Computed values

Compound  Space group  Case  Theory  Remark  Result
tetragonal HfO2  P42/nmc, No. 137  lanthanum atom occupying a hafnium lattice site  DFT-r2SCAN  this charge state isn't settled  net atomic charge of La from Bader analysis, defect charge state +1 2.17 e; net atomic charge of La from Bader analysis, defect charge state -1 2.13 e; net atomic charge of La from Bader analysis, defect charge state -2 2.06 e
hexagonal CdSe  -  lanthanum atom occupying a cadmium lattice site  r2SCAN+rVV10  -  net atomic charge of La from Bader analysis, defect charge state +1 1.86 e
ferroelectric TaLiO3  R3c, No. 161  lanthanum atom occupying a lithium lattice site  DFT-r2SCAN  -  net atomic charge of La from Bader analysis, defect charge state +2 2.12 e
rutile TiO2  -  lanthanum atom occupying a titanium lattice site  DFT-r2SCAN  -  net atomic charge of La from Bader analysis, defect charge state +1 2.18 e; net atomic charge of La from Bader analysis, defect charge state -1 2.14 e
GeSi3  P-4m2  La on Si's site, an ordered alloy, on the 2g site with 2 Si + 2 Ge neighbours at a mean 2.38 Å  DFT-r2SCAN  may be far off, from a poor partition  net atomic charge of La from Bader analysis, defect charge state +1 1.45 e; net atomic charge of La from Bader analysis, defect charge state 0 1.48 e; net atomic charge of La from Bader analysis, defect charge state -1 1.47 e
LaCl3(10-10) surface  -  top La atom (originally bonded to 8 Cl) carrying 3 hfac (the surface has 3 Cl fewer), 1.96 nm² surface cell  r2SCAN+rVV10  a state may be metastable  Bader charge on La 2.26 e; Q_Bader(ligands, total) -2.36 e; outward movement of the La atom 0.58 Å; shortest La–surface bond length 2.91 Å; number of remaining La–surface bonds 5
cubic perovskite TiSrO3  -  lanthanum atom occupying a titanium lattice site  DFT-r2SCAN  -  net atomic charge of La from Bader analysis, defect charge state +1 2.04 e; net atomic charge of La from Bader analysis, defect charge state -1 2.04 e
lanthanum substituted for titanium in a stack of orthorhombic Hf0.5Zr0.5O2 sandwiched between TiN(111) electrodes with 5.6 extra oxygen atoms per square nanometer  -  topmost electrode plane facing the oxide at interface 1, 3 N + 3 O ligands, Ns = 6.3×10¹³ cm⁻²  LAK  one site in one model  net Bader charge of the La atom 1.46 e